Simulation summary

With a learned potential, we obtain for Mn2Ba3O5 (space group C2/m) an energy above this crystal of the lowest-lying other polymorph found in a search (ML potential only, both structures optimized) of -157 meV per atom. With r2SCAN, we obtain for MnSiB (space group Cmcm) a bulk modulus of 174 GPa. With an optimally tuned hybrid (PBE-based), we obtain for BiMgK (space group P4/nmm) a tuned fraction of short-range exact exchange of 35.2 % and a position variance ⟨r²⟩ − ⟨r⟩² of the tuning Wannier function of 3.80 Å². Calculations on K3NaF4 (space group Pm-3m) with HSE06 yield a calculated bandgap of 7.74 eV. Calculations on SnHfSe3 (space group Pnma) with HSE06 yield a calculated Eg (direct) of 1.36 eV and a calculated Eg (with SOC) of 1.31 eV. Calculations on TaTeSe (space group P63mc) with rev-vdW-DF2 (remark: the magnetic order is undecided) yield a total magnetic moment per atom of 0.11 μB per atom. Calculations on CoRa4O5 (space group P4/nmm) with r2SCAN yield a highest magnetic moment on any atom of 2.39 μ_B and a μ_0M_s of 0.00 T. With r2SCAN, we obtain for Mo2Cu3Cl9 (space group Cm) an average volume per atom of 22.0 Å3/atom. With r2SCAN, we obtain for Bi4V3CsSb (space group P6/mmm) a highest magnetic moment on any atom of 1.65 μ_B, a μ_0M_s of 0.03 T, a Fermi-level spin polarization magnitude of 22 % and an energy by which FM order is favored over the best competing order of -97 meV per magnetic atom. With HSEsol, we obtain for rock-salt tin monosulfide (space group Fm-3m) a density of 5.33 g/cm^3. In the lab, SnS (Pnma) shows a density of 5.27 g/cm³. With PBE, we obtain for ThAu2Si2 (space group I4/mmm) (no spin) a formation energy from the elements of -0.56 eV/atom. With G0W0 with spin-orbit coupling, we obtain for BiLuCl6 (space group Amm2) a calculated bandgap of 4.07 eV.